Computed values

LDA (VWN) predicts that Pt5AlSi (space group P4/mmm) has a D(E) averaged from about 0.2 eV below to about 0.2 eV above E_F of 0.468 states/eV per atom.

BEEF-vdW gives ordered Na0.5Li0.5Se (space group P-6m2) a D(E) averaged from about 0.2 eV below to about 0.2 eV above E_F of 0.244 states/eV per atom and a Fermi velocity averaged over the Fermi surface of 2.861 10⁵ m/s.

LDA predicts that Mg3Cu2 (space group P-3m1) (on the lattice of Mg3Zn2) has a D(E) averaged from about 0.2 eV below to about 0.2 eV above E_F of 0.480 states/eV per atom.

M06-SX gives RhIn2 (space group Fm-3m) (remark: doubtful) a D(E) averaged from about 0.2 eV below to about 0.2 eV above E_F of 0.369 states/eV per atom.

LDA gives Hf2SnS3Te3 (space group P3m1) a D(E) averaged from about 0.2 eV below to about 0.2 eV above E_F of 0.329 states/eV per atom.

HSE06 gives WCu2 (space group I4/mmm) (on the lattice of TaCu2) a D(E) averaged from about 0.2 eV below to about 0.2 eV above E_F of 0.436 states/eV per atom and a Fermi velocity averaged over the Fermi surface of 6.234 10⁵ m/s.

GGA-PBEsol gives Zr2Cu3Si (space group R-3m) a D(E) averaged from about 0.2 eV below to about 0.2 eV above E_F of 0.883 states/eV per atom, a spin polarization ratio near the Fermi energy of 9.76 %, a G_VRH of 75.26 GPa, a Young's modulus E in the Hill approximation of 193.8 GPa, a second-order elastic constant C11 of 255.1 GPa and a second-order elastic constant C12 of 106.5 GPa.

vdW-DF2 gives TaW4Ti (space group Cmm2) a D(E) averaged from about 0.2 eV below to about 0.2 eV above E_F of 0.942 states/eV per atom.

GGA-PBEsol gives LaNi2As2 (space group P-3m1) a D(E) averaged from about 0.2 eV below to about 0.2 eV above E_F of 0.678 states/eV per atom, a directionally averaged bare plasma frequency of 4.095 eV, an ab-plane unscreened plasma frequency of 4.096 eV, a free-carrier plasma energy in the c direction of 4.093 eV, a ⟨ρλ⟩ (orientational average) of 13.54 10⁻¹⁶ Ω m² and a basal-plane ρλ of 13.11 10⁻¹⁶ Ω m².

HSE06 gives Mg2Nb2Zr (space group I4/mmm) (on the lattice of Mg2Hf2Zr) a D(E) averaged from about 0.2 eV below to about 0.2 eV above E_F of 0.960 states/eV per atom.

HSE06 predicts that HfGe2 (space group Fddd) has a D(E) averaged from about 0.2 eV below to about 0.2 eV above E_F of 0.275 states/eV per atom.

r²SCAN predicts that BaSrCaFeO5 (space group Imm2) (at 4 GPa) has a D(E) averaged from about 0.2 eV below to about 0.2 eV above E_F of 0.287 states/eV per atom, a spin polarization ratio near the Fermi energy of 99.23 % and a maximum local spin moment of 3.325 μB.

HSE06 gives LaGaZn (space group C2/m) a D(E) averaged from about 0.2 eV below to about 0.2 eV above E_F of 0.356 states/eV per atom.

GGA-PBEsol gives CaRuPdIn (space group F-43m) a D(E) averaged from about 0.2 eV below to about 0.2 eV above E_F of 0.650 states/eV per atom, a Fermi velocity averaged over the Fermi surface of 4.020 10⁵ m/s, a G_VRH of 47.79 GPa, a Young's modulus E in the Hill approximation of 126.0 GPa, a second-order elastic constant C11 of 159.4 GPa and a second-order elastic constant C12 of 93.19 GPa.

r²SCAN predicts that TaAl (space group P4/nmm) has a D(E) averaged from about 0.2 eV below to about 0.2 eV above E_F of 0.568 states/eV per atom, a Fermi velocity averaged over the Fermi surface of 5.181 10⁵ m/s, a directionally averaged bare plasma frequency of 5.168 eV, an ab-plane unscreened plasma frequency of 5.400 eV, a free-carrier plasma energy in the c direction of 4.671 eV and a ⟨ρλ⟩ (orientational average) of 10.79 10⁻¹⁶ Ω m².

LDA gives MgHf2Pd3 (space group P4/mmm) a D(E) averaged from about 0.2 eV below to about 0.2 eV above E_F of 0.713 states/eV per atom.

HSE06 predicts that HfNi2Si2 (space group I4/mmm) has a D(E) averaged from about 0.2 eV below to about 0.2 eV above E_F of 0.316 states/eV per atom.

HISS predicts that CoAl2 (space group P-62m) has a D(E) averaged from about 0.2 eV below to about 0.2 eV above E_F of 0.217 states/eV per atom.

HSE06 predicts that ordered Ga0.5Al1.5NAs (space group P3m1) has a D(E) averaged from about 0.2 eV below to about 0.2 eV above E_F of 0.082 states/eV per atom.

MS-PBEl gives LaTi2Ga2 (space group I4/mmm) (on the lattice of LaSc2Ga2) a D(E) averaged from about 0.2 eV below to about 0.2 eV above E_F of 0.905 states/eV per atom, a spin polarization ratio near the Fermi energy of 14.53 % and a maximum local spin moment of 0.933 μB.

HSE06 predicts that BaCaIrAgN (space group Imma) (-1% biaxial strain in the (001) plane) has a D(E) averaged from about 0.2 eV below to about 0.2 eV above E_F of 0.377 states/eV per atom, a total energy per atom referenced to zero strain of 2.954 meV per atom and a mean in-plane stress (negative in compression) of -2.156 GPa.

mBEEF gives Ba2IrCu (space group R3m) (+1.5% biaxial strain in the (0001) plane) a D(E) averaged from about 0.2 eV below to about 0.2 eV above E_F of 0.458 states/eV per atom, a Fermi velocity averaged over the Fermi surface of 2.748 10⁵ m/s, a total energy per atom referenced to zero strain of 3.144 meV per atom and a mean in-plane stress (negative in compression) of 1.280 GPa.

r2SCAN+D3(BJ) predicts that CuSiSO2 (space group Pmc21) has a D(E) averaged from about 0.2 eV below to about 0.2 eV above E_F of 0.301 states/eV per atom and a spin polarization ratio near the Fermi energy of -73.38 %.

rSCAN gives Ti3Sn (space group Pm-3m) a D(E) averaged from about 0.2 eV below to about 0.2 eV above E_F of 1.231 states/eV per atom and a Fermi velocity averaged over the Fermi surface of 1.902 10⁵ m/s.

r2SCAN+SOC predicts that TaMoPt2Al4 (space group Pmmm) has a D(E) averaged from about 0.2 eV below to about 0.2 eV above E_F of 0.534 states/eV per atom.

GAM gives V3RuN (space group Pm-3m) a D(E) averaged from about 0.2 eV below to about 0.2 eV above E_F of 0.906 states/eV per atom.

r2SCAN+SOC predicts that NbMoB2 (space group Amm2) has a D(E) averaged from about 0.2 eV below to about 0.2 eV above E_F of 0.375 states/eV per atom and a Fermi velocity averaged over the Fermi surface of 5.655 10⁵ m/s.

HSEsol gives In2PdNi (space group P4/mmm) (+2.25% shear strain between [001] and [100]) a D(E) averaged from about 0.2 eV below to about 0.2 eV above E_F of 0.315 states/eV per atom, a Fermi velocity averaged over the Fermi surface of 9.640 10⁵ m/s, a total energy per atom referenced to zero strain of 1.908 meV per atom and a shearing stress of 1.552 GPa.

r²SCAN gives CaMgPd2Si2 (space group P-3m1) (on the lattice of CaMgPd2Ga2) a D(E) averaged from about 0.2 eV below to about 0.2 eV above E_F of 0.401 states/eV per atom, a directionally averaged bare plasma frequency of 5.385 eV, an ab-plane unscreened plasma frequency of 6.303 eV, a free-carrier plasma energy in the c direction of 2.748 eV, a ⟨ρλ⟩ (orientational average) of 12.99 10⁻¹⁶ Ω m² and a basal-plane ρλ of 9.813 10⁻¹⁶ Ω m².

TM gives ScAgCd2 (space group Fm-3m) (-0.8% biaxial strain in the (111) plane) a D(E) averaged from about 0.2 eV below to about 0.2 eV above E_F of 0.425 states/eV per atom, a Fermi velocity averaged over the Fermi surface of 5.666 10⁵ m/s, a total energy per atom referenced to zero strain of 1.908 meV per atom and a mean in-plane stress (negative in compression) of -1.634 GPa.

GGA-PBEsol predicts that C15 Laves phase TaV2 (-1.6% biaxial strain in the (111) plane) has a D(E) averaged from about 0.2 eV below to about 0.2 eV above E_F of 1.352 states/eV per atom, a total energy per atom referenced to zero strain of 3.779 meV per atom and a mean in-plane stress (negative in compression) of -3.504 GPa.

HSE06 gives La2AlSi2 (space group Immm) a D(E) averaged from about 0.2 eV below to about 0.2 eV above E_F of 0.528 states/eV per atom.